Simulation summary

## BaPt2Ge2 (Cmcm, orthorhombic)
r2SCAN results
modulus of elasticity in shear: 25.1 GPa
Young's modulus of elasticity: 66.6 GPa
Poisson ratio (ν): 0.33
ρ_calc: 9.65 g/cm³
bulk modulus: 58.6 GPa
universal elastic anisotropy (AU): 5.0

## BaPt2Ga2 (P21/c, monoclinic)
r2SCAN results
modulus of elasticity in shear: 23.3 GPa
Young's modulus of elasticity: 63.6 GPa
Poisson ratio (ν): 0.37
ρ_calc: 9.67 g/cm³
bulk modulus: 76.0 GPa
universal elastic anisotropy (AU): 1.3